First-principles data

We ran WC on cubic AlCu2Ir in F-43m and found that its mean density of states in a window of roughly ±0.2 eV centred on EF is 0.348 states/eV per atom and its average vF is 7.330 10⁵ m/s. We ran HLE17 on tetragonal GeHfN2O in I4mm (with the lattice vectors of HfZrN2O) and found that its mean density of states in a window of roughly ±0.2 eV centred on EF is 0.071 states/eV per atom. We ran HSE06 hybrid DFT on tetragonal NZr2 in P42/mnm and found that its mean density of states in a window of roughly ±0.2 eV centred on EF is 0.353 states/eV per atom. We ran optB88-vdW on Y2TiNbSi2 in P-4m2 and found that its mean density of states in a window of roughly ±0.2 eV centred on EF is 0.929 states/eV per atom and its highest spin magnetic moment among all atomic sites is 0.000 μ_B. When orthorhombic TiW3 in Ama2 (with the lattice vectors of W3Mo) is calculated with r2SCAN meta-GGA (remark: doubtful), the mean density of states in a window of roughly ±0.2 eV centred on EF is 0.871 states/eV per atom. We ran vdW-DF2 on L12 Fe3Ga in Pm-3m ((001)-plane biaxial strain: +1%) and found that its mean density of states in a window of roughly ±0.2 eV centred on EF is 0.546 states/eV per atom, its average vF is 2.645 10⁵ m/s, its spin polarisation of the electronic states near the Fermi level is -37.58 %, its highest spin magnetic moment among all atomic sites is 2.394 μ_B, its strain-induced change in total energy is 0.589 meV atom⁻¹ and its ⟨σ∥⟩ (tension positive) is 0.767 GPa. Measurements on unstrained Fe3Ga (Fm-3m) find an ordered moment of 1.5 μB (for Fe, 298 K, site A). We ran HSE06 hybrid DFT on tetragonal AuIn2 in P4/mmm and found that its mean density of states in a window of roughly ±0.2 eV centred on EF is 0.277 states/eV per atom. We ran r2SCAN meta-GGA on hexagonal NiRu5 in P-6m2 and found that its mean density of states in a window of roughly ±0.2 eV centred on EF is 0.927 states/eV per atom, its directionally averaged bare plasma frequency is 7.180 eV, its ħω_p,ab is 7.642 eV, its ħω_p,c is 6.153 eV, its direction-averaged ρλ is 5.500 10⁻¹⁶ Ω m² and its basal-plane ρλ is 4.978 10⁻¹⁶ Ω m². We ran MS-B86bl on hexagonal close-packed Mg (uniaxial strain ∥ [11-20]: -3.6%) and found that its mean density of states in a window of roughly ±0.2 eV centred on EF is 0.382 states/eV per atom, its average vF is 9.331 10⁵ m/s, its directionally averaged bare plasma frequency is 7.218 eV, its direction-averaged ρλ is 10.76 10⁻¹⁶ Ω m² and its uniaxial stress (+ tensile, − compressive) is -2.002 GPa. We ran DFT (PBEsol) on cubic HfIrMoZr in F-43m and found that its mean density of states in a window of roughly ±0.2 eV centred on EF is 0.831 states/eV per atom, its average vF is 3.887 10⁵ m/s, its Hill shear modulus is 88.49 GPa, its aggregate Young's modulus Y (VRH) is 231.4 GPa, its C11 is 347.8 GPa and its C12 is 126.2 GPa. When BaPtGa in P-6m2 is calculated with HSE06 hybrid DFT, the mean density of states in a window of roughly ±0.2 eV centred on EF is 0.596 states/eV per atom and the average vF is 5.343 10⁵ m/s. We ran SCAN+rVV10 on tetragonal GaPd5Zr in P4/mmm and found that its mean density of states in a window of roughly ±0.2 eV centred on EF is 0.160 states/eV per atom. We ran optB88-vdW on Mo2Ag2Cu in I4mm and found that its mean density of states in a window of roughly ±0.2 eV centred on EF is 0.717 states/eV per atom. We ran DFT (PBEsol) on fcc Rh and found that its mean density of states in a window of roughly ±0.2 eV centred on EF is 1.267 states/eV per atom, its average vF is 6.235 10⁵ m/s, its Hill shear modulus is 176.0 GPa, its aggregate Young's modulus Y (VRH) is 441.0 GPa, its C11 is 473.1 GPa and its C12 is 209.4 GPa. Measurements on it find a shear modulus of 150 GPa (fcc), a Young's modulus of 379.06 GPa (fcc), a C11 of 413 GPa (single crystal) and a C12 of 194 GPa (single crystal). We ran DFT-LDA on epsilon-Au3In (at a pressure of 9 GPa) and found that its mean density of states in a window of roughly ±0.2 eV centred on EF is 0.297 states/eV per atom. When cubic BiInNi in F-43m (with the lattice vectors of InNiSb) is calculated with TM, the mean density of states in a window of roughly ±0.2 eV centred on EF is 0.366 states/eV per atom, the average vF is 7.972 10⁵ m/s and the highest spin magnetic moment among all atomic sites is 0.000 μ_B. We ran HSE12s on SrRhGa6 in P4/mmm and found that its mean density of states in a window of roughly ±0.2 eV centred on EF is 0.283 states/eV per atom. We ran DFT (PBEsol) on tetragonal GaIrLa2Sb in P4/mmm (with the lattice vectors of La2CoGaSb) and found that its mean density of states in a window of roughly ±0.2 eV centred on EF is 0.431 states/eV per atom. When NiAs-type NiSb is calculated with HSE06 hybrid DFT, the mean density of states in a window of roughly ±0.2 eV centred on EF is 0.295 states/eV per atom and the average vF is 9.158 10⁵ m/s. We ran HSE06+D3(BJ) on trigonal MoNbS3Se in P3m1 and found that its mean density of states in a window of roughly ±0.2 eV centred on EF is 0.357 states/eV per atom. We ran r2SCAN meta-GGA on cubic VZn7 in Fm-3m and found that its mean density of states in a window of roughly ±0.2 eV centred on EF is 0.304 states/eV per atom. When tetragonal Cu8Ru in I4/mmm is calculated with HSE06 hybrid DFT, the mean density of states in a window of roughly ±0.2 eV centred on EF is 0.380 states/eV per atom. We ran PBEsol+SOC on trigonal Se4Te2TiW2 in P3m1 (with the lattice vectors of W2CrSe4Te2) and found that its mean density of states in a window of roughly ±0.2 eV centred on EF is 0.456 states/eV per atom. When Y2SeS in R3m is calculated with DFT (PBEsol), the mean density of states in a window of roughly ±0.2 eV centred on EF is 0.172 states/eV per atom. When orthorhombic Mo3Nb4Pt in Pmmm ((001)-plane biaxial strain: +4.5%) is calculated with HSE06 hybrid DFT, the mean density of states in a window of roughly ±0.2 eV centred on EF is 0.533 states/eV per atom, the strain-induced change in total energy is 67.41 meV atom⁻¹ and the ⟨σ∥⟩ (tension positive) is 13.27 GPa. We ran r2SCAN meta-GGA on orthorhombic C3GeSi4 in Pmm2 (at a pressure of 12 GPa) and found that its mean density of states in a window of roughly ±0.2 eV centred on EF is 0.090 states/eV per atom. When trigonal Mo5Ta4 in P-3m1 is calculated with r2SCAN meta-GGA, the mean density of states in a window of roughly ±0.2 eV centred on EF is 0.553 states/eV per atom. When InAl4P3Bi2 in R3m (on the lattice of InAl4P3Sb2) is calculated with AM05, the mean density of states in a window of roughly ±0.2 eV centred on EF is 0.066 states/eV per atom. When tetragonal Ag2AuMnS4 in I-42m ((001)-plane biaxial strain: +0.5%) is calculated with SCAN+rVV10, the mean density of states in a window of roughly ±0.2 eV centred on EF is 0.485 states/eV per atom, the spin polarisation of the electronic states near the Fermi level is 50.06 % and the highest spin magnetic moment among all atomic sites is 3.161 μ_B. We ran r2SCAN meta-GGA on Hf4PdZn in Cmmm and found that its mean density of states in a window of roughly ±0.2 eV centred on EF is 0.412 states/eV per atom. We ran DFT-LDA on Mg3Ni2Cu in Cmmm (remark: doubtful) and found that its mean density of states in a window of roughly ±0.2 eV centred on EF is 0.435 states/eV per atom. When cubic CuGaIrPd in F-43m ((001)-plane biaxial strain: +2%) is calculated with r2SCAN meta-GGA, the mean density of states in a window of roughly ±0.2 eV centred on EF is 0.328 states/eV per atom, the average vF is 6.104 10⁵ m/s, the strain-induced change in total energy is 6.609 meV atom⁻¹ and the ⟨σ∥⟩ (tension positive) is 4.131 GPa.